Within r2SCAN with semicore states, an In atom (bonded to 6 O at 2.05 to 2.50 Å) in amorphous InGaZnO4 of low density (5.24 g/cm³) (defect-free, quenched sample 8) (remark: such values missed their lab check, which had only other elements; a learned potential made the glass) is found to have a quadrupole coupling C_Q of ¹¹⁵In of 348 MHz.